DFT (r2SCAN) gives WTiO<sub>4</sub> (100) (space group Pmn2<sub>1</sub>, orthorhombic) (5.7 Å film) a surface energy γ of 1.3 J m⁻².
DFT-PBEsol predicts that ordered Hf<sub>0.25</sub>Zr<sub>0.75</sub> (0001) (space group P6<sub>3</sub>/mmc, hexagonal) (10.2 Å film) has a surface energy γ of 1.8 J m⁻².